reaction AlH(CH3)2* → AlH(CH3)* + CH3* on the Al/Sc termination of Al3Sc(111) precovered by CH3 at 8.6 per nm², slab cell with a surface area of 1.16 nm² / harmonic transition-state theory on RPBE//rev-vdW-DF2 (remark: the layer rearranges into a higher form than its reference, and a lower one may exist) / log10 kb (s⁻¹ per site, unit coverages) at 300 °C: 7.5
carbon at an interstitial site near the interface of nitrided SiO2 with the polar basal faces of 4H-SiC, 0.6 Å into the amorphous SiO2 from interface 2, the C face, (000-1), of 4H-SiC against nitrided SiO2, bonded to 1 N + 1 O + 1 Si at charge +2, bonded to 1 N + 1 O + 2 Si at charge -2 / HSE06 hybrid DFT (remark: one site in one model; one charge is only metastable; includes a wider rearrangement of the stack; this method missed its lab check; includes rebonding) / ΔQ between the relaxed geometries of charge states +2 and 0: 16.3 amu^½ Å
amorphous In-Zn mixed oxide with a molar In-to-Zn ratio of 5:1, O atom (bonded to 3 In and 1 Zn; 3.94 Å from the defect) at an O vacancy (charge 0; the missing O was bonded to 3 In; nearest metals In at 1.6 Å, In at 1.9 Å, In at 2.1 Å, In at 3.6 Å and In at 3.6 Å) / HSE06 on r2SCAN geometries (remark: such values missed their lab check; a learned potential made the glass) / ¹⁷O NMR quadrupolar coupling parameter C_Q: 4.21 MHz
isolated silver adatom on the (0001) surface of ruthenium subjected to 1.5% tensile biaxial strain / r2SCAN+rVV10 (remark: not checked against measurements; the program warned about an electronic state) / adatom migration barrier for hopping in the most favourable direction: 0.075 eV
bimolecular oxidative-addition reaction between Ir(CH2CHCH2)(CO)2(g) and CH3OH(g) producing IrH(CH2CHCH2)(CH3O)(CO)2(g) / ωB97X-D3(BJ) / oxygen–hydrogen distance across the broken bond in the product: 2.57 Å / residual O···H Mayer bond order in the product after cleavage of that bond: 0.00 / length of the newly formed Ir–O bond in the product: 2.03 Å / Mayer bond index for the Ir-O bond formed in the product: 0.61 / length of the newly formed Ir–H bond in the product: 1.60 Å / Mayer bond index for the Ir-H bond formed in the product: 0.83
the gas-phase ligand exchange MoH2(O)Cl2 + BH3 → MoH3(O)Cl + BH2Cl / ωB97X-D3(BJ) / ΔS_rxn at 298 K and 1 bar: 15.5 J/(mol K) / ΔZPE of reaction: 1.8 kJ mol⁻¹
ferroelectric orthorhombic hafnium dioxide, (Y_Hf–Ta_Hf) defect complex, charge -1, spin 1/2, about C1 symmetry, nucleus: O with 3 Hf at 2.13 to 2.25 Å and 1 Ta at 2.14 Å, 2.14 Å from the atom with the most spin / PBEsol on HSE06 geometries (remark: the electron may be partly the host's own; the sign means little, as η is near 1) / ¹⁷O nuclear quadrupole coupling e²Qq/h: 1.05 MHz
tetragonal (P42/nmc) phase of ZrO2 with cation-site V on 3.12% of cation sites and anion-site N on 1.56% of anion sites, stress-free, Zr31VO63N SQS supercell, one configuration / r2SCAN+rVV10 / ECN(V): 3.9 / average bond distance of V to its bonded neighbors: 1.776 Å / ECN(Zr): 6.6 / average bond distance of Zr to its bonded neighbors: 2.152 Å / ECN(O): 3.2 / average bond distance of O to its bonded neighbors: 2.137 Å
fluorinated rutile SnO2(110), with 9.3 F per nm², reaction Sn(acnac)* + 3 F* → Sn vacancy + SnF3(acnac)(g) (acnac = 4-iminopent-2-en-2-olate) at a top Sn atom (originally bonded to 5 O and 1 F), 1.29 nm² cell / RPBE//r2SCAN+rVV10 (remark: not checked against measurements; a state may be metastable; sensitive to the slab's thickness) / ΔE_des of the etch product: 1.18 eV
aqueous-phase SiF3-OGa(OH)2(H2O), pre-attack state, target bond denoted by the dash / B3LYP-D4/C-PCM / internuclear distance of the scissile Si–O bond to the leaving group: 1.563 Å
amorphous Ga-Zn oxide (Ga:Zn = 5:1), Ga atom (bonded to 4 O; 2.43 Å from the defect) at interstitial H (charge +1; as a hydroxyl; nearest metals Ga at 2.4 Å, Ga at 2.4 Å, Ga at 2.4 Å, Ga at 2.5 Å and Ga at 2.9 Å) / r2SCAN meta-GGA (remark: such values missed their lab check; a learned potential made the glass) / C_Q(⁷¹Ga): -23.2 MHz / asymmetry parameter of the nuclear quadrupole interaction: 0.34
bare Cu(111) surface, Ru atom (bonded to 5 C, and to 2 Cu of the surface) of intact adsorbed tricarbonyl(1,3-cyclohexadiene)ruthenium, surface coverage 1.14 nm⁻² / r2SCAN ΔSCF on r2SCAN+rVV10 geometries (remark: its lab check passed, but had no case like this; partly dissociated, with a bond stretched by over 18%; its calibration, in a metal, may not carry over; at best metastable, as a reacted form is lower; less sure for a transition metal in a compound) / Ru 3d5/2 core-level binding energy (CLBE, Fermi-level reference, aligned to one measured peak): 280.33 eV
Si2N2O in the amorphous state, reaction Si-N + CH3OH → Si-OCH3 + H-N of one molecule with one Si-N bond, for one representative 1.72 Å Si–N bond, attacked Si coordinated by 4 N, leaving N by 3 Si, at 118° and 128° to the breaking bond / r2SCAN+rVV10 (remark: a learned potential made the glass; other bonds change too; the attacked bond doesn't fully break) / zero-point energy (ZPE) contribution to the transition state energy, referenced to the isolated molecule and the empty glass: 0.07 eV / reaction-energy zero-point correction ΔZPE (free gas and pristine glass as reference): 0.20 eV
sapphire (aluminium oxide), Ir_i, charge 0, spin 1/2, about C1 symmetry, nucleus: O with 4 Al at 1.91 to 2.04 Å and 1 Ir at 2.36 Å, 2.36 Å from the atom with the most spin / r2SCAN on HSE06 geometries (remark: this charge is never the stable one; in a test radical the isotropic part was over 25% off the all-electron value) / isotropic ¹⁷O HFCC: -74.2 MHz / uniaxial hyperfine constant b of the oxygen-17 nucleus (A∥ = a + 2b): -10.2 MHz
hydroxylated α-cristobalite SiO2(101) (single silanols, 4.9 OH/nm²), reaction Mg-O-H* + SiH3(NiPr2) → Mg-O-SiH3* + HNiPr2 (next cycle's ligand exchange; following O-H* + MgCp2 → O-Mg(C5H5)* + CpH and then O-Mg(C5H5)* + H2O → O-Mg(OH)* + CpH; the grafted Mg is bonded to two O and one OH of the surface), A_cell = 1.63 nm² / HSE06-D3(BJ)//r2SCAN+rVV10 (remark: not checked against measurements; includes a rearrangement of the surface; the reference surface relaxed to a lower form; the starting fragment isn't quite the equation's; the surface rearranged as it relaxed) / reactant Ead (negative for exothermic adsorption): -1.09 eV
wurtzite beryllia (P63mc), (B_Be–B_Be) defect complex, ground-state structure at each charge state q / DD-r2SCAN (remark: the pair may not be bound; not checked against measurements) / min eig(Pij), elastic dipole tensor, q = +2, EF − E_VBM = 0 (positive for expansion): -9.5 eV / intermediate principal double-force moment of the defect (elastic dipole, positive = expansive), charge +2, Fermi level at the top of the valence band: -9.3 eV / largest principal elastic dipole component, q = +2, Fermi level referenced to and set at the VBM (positive sign for lattice dilation): 2.5 eV
bare rutile TiO2(110), ordered monolayer of the carboxylic acid C12H24O3 (R-COOH → RCOO* + H*, R = 11-hydroxyundecyl, H* on a surface anion) / optB88-vdW on rev-vdW-DF2 geometries (remark: not checked against measurements; sensitive to the slab's thickness; a small difference, which magnifies errors; at one density or more, not every molecule is bonded to the surface; at one density or more, protons moved, so the layer isn't quite the equation's product) / ΔE_rxn per additional molecule for a coverage change from 3.49 to 5.23 nm⁻² (exothermic if negative): -2.4 eV
Si→Mo substitution at the coincident-site-lattice interface of C54 TiSi2(001) and cubic 3C-SiC(111) (Si-terminated), solute density one per 0.59 nm², 3:7 coincidence cell, 10.7° rotation, SiC strained by 1.6% and 1%, cell setting with a shortest and c longest / RPBE (remark: the same calculation in r2SCAN missed its lab check; an idealized interface, with no sites tried inside the SiC; includes a transfer of charge that parted faces wouldn't have) / change in Griffith work of interfacial separation per solute atom (Rice-Wang, negative if embrittling), solute on the SiC fracture surface: 2.74 eV
α-In2Se3-type GaInSSe2 monolayer, atomic planes Se/Ga/S/In/Se from bottom to top, polar form with its fourfold metal at the bottom, uniform polarization reversal at fixed lattice, starting from fourfold metal below and sixfold above, s = path length over all atoms / r2SCAN+rVV10 (remark: not checked against measurements) / zX,mid − (zM1 + zM2)/2 at s = 4.24 Å: -0.45 Å
short-circuited TaN(111)/Hf0.5Zr0.5O2(001)/TaN(111) capacitor with a polar Pca2_1 film and Ta-terminated electrodes, 8 cation planes thick, ordered alloy, rock-salt TaN strained to fit the film, abrupt single-domain model, polarization counted from cubic fluorite, with 1/2 O added and 1/2 H added for each outermost cation at its top interface, at the bottom electrode / r2SCAN+rVV10 (remark: this method missed its lab check; an electrode reconstructed; includes any change in the interface's bonding) / change in electron barrier height on polarisation reversal (pointing away from the electrode minus towards it): -0.79 eV / eff. screening length: -0.054 Å
O vacancy with added N near the interface of SiO2 on the polar faces of Al0.25Ga0.75N, Al0.25Ga0.75N(0001) metal face/a-SiO2 interface 1, 1.0 Å into the SiO2 / r2SCAN meta-GGA (remark: one site in one model; includes a wider rearrangement of the stack; not checked against measurements) / binding energy with respect to atomic N (positive = exothermic binding), q = +2 → +2: 2.91 eV / binding energy (BE) relative to gas-phase atomic N (EF − E_VBM = 0 in Al0.25Ga0.75N, positive means bound): 2.91 eV / N removal energy referenced to the free atom at EF = (Ec + Ev)/2 of Al0.25Ga0.75N (positive if bound): 4.83 eV
4-atom Re cluster on the Mo(110) surface, most stable horizontal arrangement / r2SCAN+rVV10 / closest Re···Re contact within the cluster: 2.47 Å / minimum distance to surface Mo atoms: 2.47 Å / net Bader charge of the cluster: -1.37 e / net Hirshfeld spin moment of the cluster: 0.0 μ_B / adhesion energy of the cluster to the support, without cluster relaxation energy (positive = attractive): 17.07 eV
Cl/Si(100)-(2×1) (two Cl per dimer, one on each atom), one impact of a neutral 5 eV Cl atom, incident along the surface normal, on a trajectory passing 1.91 Å from the Si atom 1.2 Å below the top and 0.14 Å from the Si atom 2.5 Å below the top, substrate at 0 K, depth measured down from the topmost host atom, negative above it / r2SCAN molecular dynamics (remark: one trajectory, not a mean) / slab KE at t = 75.3 fs: 0.67 eV / slab KE at t = 87.1 fs: 0.69 eV / slab KE at t = 101.7 fs: 1.01 eV / slab KE at t = 104.7 fs: 1.35 eV / slab KE at t = 182.7 fs: 2.06 eV / slab KE at t = 224.7 fs: 2.61 eV
gaseous MoMeCl, name: chloro(methyl)molybdenum / binary-encounter-Bethe (BEB) theory on G0W0 levels//ωB97X-D3(BJ) (remark: not checked against measurements) / total cross section for ionization by electron impact at 70 eV: 13.4 Å² / total cross section for ionization by electron impact at 100 eV: 12.8 Å² / total cross section for ionization by electron impact at 200 eV: 9.88 Å² / total cross section for ionization by electron impact at 500 eV: 5.69 Å² / total cross section for ionization by electron impact at 1000 eV: 3.42 Å²
reaction Si2H6* → 2 SiH3* on Ni/Si-terminated NiSi(111) precovered with 1.9 (Cp) per nm², slab cell with a surface area of 1.54 nm² / r2SCAN+rVV10//rev-vdW-DF2 (remark: not checked against measurements) / energy change of the surface reaction, each species adsorbed on its own: -1.60 eV
Ga2O3 in the amorphous state, O atom (bonded to 3 Ga at 1.83 to 1.99 Å), defect-free, melt-quenched sample 7 / r2SCAN with semicore states (remark: such values missed their lab check; a learned potential made the glass) / ¹⁷O NMR quadrupolar coupling parameter C_Q: 6.06 MHz
Pb substituting for Au at the Σ7 (321)[-111] symmetric tilt grain boundary in fcc Au, uniaxial tensile strain along the GB normal at 0 K with fixed transverse dimensions, one lead atom per 0.32 nm² of GB, bicrystal of 44 sites, 5.1 Å wide at its narrowest, 12 Å between GBs, strain measured from the undoped bicrystal's length / r2SCAN meta-GGA / interatomic distance of the Au-Au pair the load elongates most, at 0% strain: 3.07 Å / maximum void radius (center to nearest nucleus) at 0% strain: 2.2 Å / maximum void radius (center to nearest nucleus) at 18% strain: 2.6 Å / peak sideways sliding between neighbouring atoms at ε = 18%: 3.6 Å
zinc-blende gallium(III) arsenide (F-43m), Cr_Ga, charge -1, spin 2, about Cs symmetry, nucleus: Ga with 4 As at 2.41 to 2.46 Å, 4.07 Å from the atom with the most spin / r2SCAN on HSE06 geometries (remark: the isotropic part lacks core polarization; in a test radical the isotropic part was over 25% off the all-electron value) / isotropic hyperfine parameter a(⁶⁹Ga): 42.9 MHz / anisotropic part (A∥ − a_iso)/2 of the ⁶⁹Ga hyperfine interaction: 0.95 MHz
Mg segregated at the Σ5 (310)[001] symmetric tilt grain boundary in bcc W, replacing W at the most compressed boundary site, coverage of one solute atom per 0.79 nm² / r2SCAN meta-GGA (remark: this method missed its lab check) / energy change on moving the solute from a substitutional site in bulk W to the segregation site: 0.17 eV
trigonal Pd2Al3 (P-3m1), free-standing (10-10) nanofilm (thickness 1.17 nm), conduction along [0001] at 300 K, 10 layers of atoms, each face ending in aluminum / PBEsol + non-self-consistent spin-orbit coupling on rescaled r2SCAN geometries (remark: not checked against measurements) / G_ball/W (ΔEF = -0.2 eV): 4.73 G₀/nm / G_ball/W (ΔEF = -0.1 eV): 4.70 G₀/nm / G_ball/W (ΔEF = +0.1 eV): 5.36 G₀/nm / G_ball/W (ΔEF = +0.2 eV): 5.81 G₀/nm
Ir(acac)(CO)2* → Ir(CH3C(O)CC(CH3)O)(CO)2* + H* on Ir(111) with 11.2 preadsorbed Al atoms per nm², 1.61 nm² cell, acac: acetylacetonate / optB88-vdW//rev-vdW-DF2 (remark: the same calculation in rev-vdW-DF2 missed its lab check on clean surfaces' barriers; the barrier may be far too high, as the path may not begin at the reactant's lowest pose; the surface itself rearranges; the search may have missed a lower arrangement of the layer; the barrier may be too low, as DFT didn't follow the whole path; it binds differently on the clean surface) / TS energy shift, covered minus clean surface, gas-referenced: -1.01 eV
Cu-for-Ni substitution at the NiAl(110)‖w-AlN(000-1) (N-terminated) coincidence interface, solute replacing Ni, d = 2.8 Å from the interface plane, solute density 1/0.93 nm⁻², coincidence cell 8:11, twist 12.4°, ε(AlN) = 3.7%, -2.7% / r2SCAN meta-GGA (remark: not checked against measurements; an idealized interface, with no sites tried inside the AlN) / bulk-to-segregation-site energy difference for the solute, substitutional in bulk NiAl as reference (negative = exothermic segregation): -0.52 eV